According to r²SCAN, a (10-11) slab of Sn4As3 in No. 166 (t_film = 7.2 Å) has a density of states within about 0.2 eV of the Fermi energy of 0.267 states/eV per atom.

According to GGA-PBEsol, HfCoIrSi2 in Cmme has a density of states within about 0.2 eV of the Fermi energy of 0.456 states/eV per atom, a spin polarization near E_F of 6.02 % and a maximum site-projected spin moment of 0.191 Bohr magnetons.

According to GGA-PBEsol, a (100) film of TaW (about 11 Å thick, with Nb for the outermost W) has a density of states within about 0.2 eV of the Fermi energy of 1.161 states/eV per atom.

According to DFT-LDA, a (110) slab of NiCuAl in No. 107 (t_film = 6.2 Å) has a density of states within about 0.2 eV of the Fermi energy of 0.416 states/eV per atom.

According to PBE+D3(BJ), InSb3Te6 in No. 8 (remark: doubtful) has a density of states within about 0.2 eV of the Fermi energy of 0.101 states/eV per atom.

According to optB88-vdW, a (010) slab of ordered NbAs0.5P0.5 in No. 44 (t_film = 5.1 Å) has a density of states within about 0.2 eV of the Fermi energy of 0.877 states/eV per atom.

At the r²SCAN level, a (001) slab of FeSi-type RhGe (t_film = 4.9 Å) (remark: doubtful) shows a density of states within about 0.2 eV of the Fermi energy of 0.333 states/eV per atom.

According to r²SCAN, a slab model of the (110) surface of NiPd (thickness ≈ 8 Å, indexed as {100} in the underlying cubic cell, Au substituted for the outermost Ni) has a density of states within about 0.2 eV of the Fermi energy of 0.944 states/eV per atom, a spin polarization near E_F of -64.28 % and a maximum site-projected spin moment of 1.053 Bohr magnetons.

At the WC level, a (001) slab of ordered In0.5Ga0.5Bi in No. 115 (t_film = 9.6 Å) (remark: doubtful) shows a density of states within about 0.2 eV of the Fermi energy of 0.318 states/eV per atom.

According to GGA-PBE, WMo2 in Fmmm has a density of states within about 0.2 eV of the Fermi energy of 0.566 states/eV per atom and a mean Fermi speed of 7.401 10⁵ m/s.

At the SCAN level, Si2CGe in No. 160 shows a density of states within about 0.2 eV of the Fermi energy of 0.222 states/eV per atom and a mean Fermi speed of 8.353 10⁵ m/s.

At the GGA-PBEsol level, In3NAsSb in No. 156 shows a density of states within about 0.2 eV of the Fermi energy of 0.197 states/eV per atom.

At the r²SCAN+rVV10 level, Ti2CSi in Pmn21 shows a density of states within about 0.2 eV of the Fermi energy of 0.365 states/eV per atom.

At the GGA-PBEsol level, MgGaN in P4/nmm shows a density of states within about 0.2 eV of the Fermi energy of 0.086 states/eV per atom.

At the LDA (VWN) level, a (001) slab of TaNb2 in No. 69 (t_film = 14.0 Å) shows a density of states within about 0.2 eV of the Fermi energy of 1.359 states/eV per atom.

According to GGA-PBEsol, the (110) surface of Mn2CoNi in P4/mmm (6.1 Å film) has a density of states within about 0.2 eV of the Fermi energy of 1.108 states/eV per atom, a spin polarization near E_F of 21.53 % and a maximum site-projected spin moment of 3.283 Bohr magnetons.